Simulation summary

| Formula | Symmetry | Theory | Result |
|---|---|---|---|
| La3Al2Sn2 | Immm | r2SCAN | resistivity times mean free path along worst axis 205 ×10⁻¹⁶ Ω m² |
| Ca3Ni4Ga7 | C2/m | r2SCAN | resistivity times mean free path along worst axis 27.0 ×10⁻¹⁶ Ω m² |
| La4SnBiTe2 | P2/m | r²SCAN+rVV10 | resistivity times mean free path along worst axis 34.9 ×10⁻¹⁶ Ω m² |
| TiMoSi | Pnma | r2SCAN | resistivity times mean free path along worst axis 21.7 ×10⁻¹⁶ Ω m² |
| Ag7Te2Se2 | Cm | r2SCAN | resistivity times mean free path along worst axis 108 ×10⁻¹⁶ Ω m² |
| MgFe4Sn6 | I-42m | r2SCAN | resistivity times mean free path along worst axis 53.6 ×10⁻¹⁶ Ω m² |
| UCo2P2 | P4/nmm | r2SCAN | resistivity times mean free path along worst axis 149 ×10⁻¹⁶ Ω m² |
| V6PtGa | Amm2 | r2SCAN | resistivity times mean free path along worst axis 18.0 ×10⁻¹⁶ Ω m²; spin polarisation of current -1 % |
| La3Ir2B2N3 | I4/mmm | r2SCAN | resistivity times mean free path along worst axis 49.1 ×10⁻¹⁶ Ω m² |
| FeNi3 | P-6m2 | r2SCAN | resistivity times mean free path along worst axis 13.2 ×10⁻¹⁶ Ω m²; spin polarisation of current 51 % |
| BaMg11Pd | C2/m | r2SCAN | resistivity times mean free path along worst axis 18.7 ×10⁻¹⁶ Ω m² |
| YHfN2 | R-3m | r2SCAN | resistivity times mean free path along worst axis 12.9 ×10⁻¹⁶ Ω m² |